Computed values

| Compound | Space group | System | Functional | Remark | Result |
|---|---|---|---|---|---|
| [VO(NH3)(OH)(H2O)3]+ in water | - | distorted octahedral geometry, doublet spin state | B3LYP-D4/C-PCM with no outer waters | - | max. harmonic vib. freq. 3833 cm⁻¹ |
| a-InGaZnO (In:Ga:Zn = 5:1:6) | - | O atom (bonded to 2 In and 2 Zn at 2.03 to 2.44 Å), defect-free, melt-quenched sample 7 | LAK on r2SCAN geometries | such values missed their lab check; a learned potential made the glass | C_Q(¹⁷O) -2.30 MHz |
| a-SiO2 slab carrying 1.4 free OH per nm² of surface | - | etch step (*O)3Si(OH) + H2O(g) → (*O)2Si(OH)2 + *OH (H2O breaking the Si-O back bond), Si center with Si-O distances of 1.62, 1.63, 1.65 and 1.66 Å before reaction, 1.66 Å bond cleaved, 1.45 nm² simulation cell | RPBE//r2SCAN+rVV10 | not checked against measurements; one patch of a glass that a learned potential made; one site of one small amorphous model; the surface is metastable, as it has a lower form | energy change on adsorption of the intact reactant (negative if bound) -0.07 eV; ΔE_rxn from isolated reactants to product -0.97 eV |
| reaction CH3OH* → CH2OH* + H* on Ir(111) precovered with 1.9 hfac per nm² | - | 1.61 nm² cell, hfac: hexafluoroacetylacetonate | rev-vdW-DF2 | not checked against measurements | energy of reaction with all species adsorbed separately 0.04 eV |
| O vacancy with added 2 H near the interface of SiO2 on the polar faces of 4H-SiC | - | depth 5.0 Å in a-SiO2 from interface 1, on Si-face 4H-SiC (0001) | r2SCAN | one site in one model; this method missed its lab check | r(Si-H) at charge 0 1.461 Å; harmonic Si-H bond-stretching frequency, q = 0 2339 cm⁻¹; anharmonic Si–H stretching frequency, charge state 0 2278 cm⁻¹; Si-D stretch frequency in the harmonic approximation, charge state 0 1683 cm⁻¹; anharmonic Si-D stretch wavenumber at charge state 0 1651 cm⁻¹ |
| WC | P-6m2 | WC-type structure, under a constant hydrostatic pressure of 8 GPa, in tension along [2-1-10], other stresses relaxed, stress and strain counted from the hydrostatic state | r2SCAN | - | true axial stress σt under 30% tensile strain 62.7 GPa |
| silicon dangling bond back-bonded to three O atoms with an H atom added, near the interface of SiO2 on silicon(110) (model 2) | - | 3.5 angstroms inside the SiO2 (amorphous) from interface 1 | HSE06 | one site in one model; a lower structure may be missing; this method missed its lab check | passivation energy relative to H2 molecules (negative if exothermic) with the Fermi level at Si midgap -1.70 eV |
| clean Si(001)-(2×1) surface | - | band of the antisymmetric C-H stretch of CH3 bonded to Ge (2 modes per cell) at the reacting site after the step GeH3CH3(g) → GeH2CH3* + H* (at the two atoms of one dimer (bare Si and bare Si)), 2.4 nm² surface cell | r2SCAN+rVV10 | the product may have lower forms | harmonic vibrational frequency (intensity-weighted average) 3123 cm⁻¹; Morse estimate of the anharmonic vibrational wave number 2995 cm⁻¹; harmonic wavenumber ν̃ of the deuterated analogue (D instead of H) 2313 cm⁻¹ |